DFT results

Compound; Symmetry; Theory; E_form [eV/atom]; measured
cubic AuSn2; Pa-3; r2SCAN; -0.06; AuSn2 (ε, orthorhombic, Pbca): formation enthalpy = -42.5 kJ/mol, or -0.147 eV/atom